DFT results

Within r²SCAN+rVV10 shifted to the HSE06 gap, C12H8AgN3O5 [P-1] is found to have a refractive index at 589 nm of 2.06. Within r²SCAN+U+rVV10, Mn(SO4)2 (manganese(IV) sulfate) [P-1] is found to have a magnetic moment of 0.0 μ_B/atom. TaN(11-20) [P-62m] on a Na(100) substrate was studied in r²SCAN+rVV10, where its V_CPD equals 2.42 eV. Within r2SCAN meta-GGA, gold-197 Mössbauer spectra of Ba8PdAu2P (barium palladium gold phosphide) [P2/m] is found to have a quadrupole splitting ΔE_Q of Au of -0.94 mm/s, a zz component of the Au electric-field-gradient tensor in its principal axis system of -7.95 ×10²¹ V/m² and an Au quadrupolar asymmetry parameter η_Q of 0.86. Within r²SCAN with spin–orbit coupling, Ca4SiN4 [P21/c] (remark: The holes are so heavy that they may hop rather than move in bands, which the calculation assumes) is found to have a number density of carriers of each sign without doping at 900 K of 2.7e+15 per cm³. Within r2SCAN meta-GGA, intermetallic V4Rh3Pt2 [C2/m] is found to have a zz component of the Pt electric-field-gradient tensor in its principal axis system of 9.31 ×10²¹ V/m² and a Pt quadrupolar asymmetry parameter η_Q of 0.28. Within r²SCAN with spin–orbit coupling, negative charge carriers (e⁻) in As2Te2Se [R-3m] (remark: The undoped crystal's own electrons and holes change the coefficient by 10 μV/K or more up to 10¹⁸ per cm³ at 600 K and up to 10¹⁹ at 900 K, and the second set's often at heavier doping and lower temperature too. Those values hang on the gap, and on giving electrons and holes the same relaxation time. r2SCAN usually makes a gap too narrow. HSE06 gives these bands a gap of 0.61 eV) is found to have a maximum power factor per unit relaxation time (PF/τ) at 900 K of 140 ×10¹⁰ W/(m K² s). La3Pt2Al4 [C2/m] was studied in r2SCAN meta-GGA, where its zz component of the Pt electric-field-gradient tensor in its principal axis system equals -15.7 ×10²¹ V/m² and its Pt quadrupolar asymmetry parameter η_Q equals 0.69. Co3Cr3Te2O16 [Cm] was studied in r²SCAN+U, where its E_hull equals 113 meV per atom and its ΔE_f with SOC equals -1.439 eV atom⁻¹. Ag2NiCoF7 (silver nickel cobalt fluoride) [Imma] was studied in r²SCAN+U, where its E_hull equals 0.0 meV per atom and its density ρ equals 5.45 g cm⁻³. Within r²SCAN with HSE06 band edges, V on Zr's site in Zr3N4 [Pnma] (site 4c at 0.07 0.25 0.12, in equilibrium with the phases into which the crystal would decompose) is found to have a defect formation energy ΔH_D,q (q = +1, E_F = E_V) of -0.14 eV. intermetallic MgCo2Ga [P4/mmm] was studied in r²SCAN with spin–orbit coupling, where its magnetic anisotropy energy density equals 2.12 MJ/m³ and its magneto-crystalline anisotropy energy E_MCA equals 0.35 meV per magnetic atom.